Computed values

At the HSE06-D3(BJ)//r2SCAN+rVV10 level, the reaction Cl* + SiMe3(NMe2) → NMe2* + SiMe3Cl (SiMe3(NMe2) = (dimethylamino)trimethylsilane) on Si(100)-(2×1), with one Cl on each dimer atom (1.18 nm² cell) (remark: not checked against measurements) shows a reaction energy to the adsorbed products, relative to the separated reactants of -0.60 eV, an energy of the separated products relative to the separated reactants of -0.28 eV and an energy required to desorb the gaseous product of 0.32 eV. At the LAK level, Ti replacing Hf in the TiN(001) / a-HfO2 / TiN(001) stack with 5.2 O atoms per nm² in excess (interface #1, 2.6 Å from the electrode's outermost atomic layer, first shell of 1 N and 7 O, 8.6×10¹³/cm²) (remark: one site in one model) shows a Bader electrons gained by the electrode from the defect of -0.03 and a Bader charge on Ti of 2.36 e. According to DD-RSH-CAM, H at the O position in zircon-type HfSiO4 (remark: the carriers may be the host's own; a further charge may be stable; this method missed its lab check) has a most positive stable charge state of 1 e and a lower limit of the stable charge states of -1 e. At the HSE level, a complex of Si at the Ga position and an O interstitial in InGaZnO4 in P2/m (Ga and Zn ordered in rows, charge 0, spin 1/2, about C1 symmetry, nucleus: Si with 5 O at 1.70 to 1.74 Å, part of the defect, 1.7 Å from the atom with the most spin) (remark: this charge is never the stable one) shows a ∫(ρ↑ − ρ↓) dV over the atom's Voronoi cell of -0.013 electrons, a net s-electron spin within the atom's projector augmented-wave sphere of -0.004 electrons, a p-projected spin magnetization within the atom's PAW sphere of -0.007 electrons and a N_d↑ − N_d↓ in the atom's PAW sphere of -0.003 electrons.